Computed values

ordered Hf0.5Zr0.5O2 (Pc), Y–F defect pair (YHf–FO), polar orthorhombic phase, Hf and Zr in alternate (001) planes, charge +1, spin 1/2, on the O site with 2 Hf and 1 Zr at a mean 2.11 Å, about C1 symmetry, nucleus: Y with 1 F at 2.20 Å and 6 O at 2.20 to 2.35 Å, part of the defect, 2.35 Å from the atom with the most spin; r²SCAN on HSE06 geometries (remark: a lower, rearranged state exists; the isotropic part lacks core polarization); isotropic ⁸⁹Y hyperfine coupling a 1.31 MHz; axial ⁸⁹Y hyperfine coupling b (A∥ = a + 2b) -0.60 MHz
cubic Y2O3, Hf–Hf defect pair (HfY–HfY), charge -1, spin 1/2, on the Y site with 6 O at a mean 2.28 Å and the Y site with 6 O at a mean 2.28 Å, about C1 symmetry, nucleus: Y with 6 O at 2.27 to 2.39 Å, with the most spin; PBEsol on HSE06 geometries (remark: hardly checked against measurements for such a metal; the orbital term is left out, and may be large; the isotropic part lacks core polarization); isotropic ⁸⁹Y hyperfine coupling a -36.3 MHz; axial ⁸⁹Y hyperfine coupling b (A∥ = a + 2b) -3.54 MHz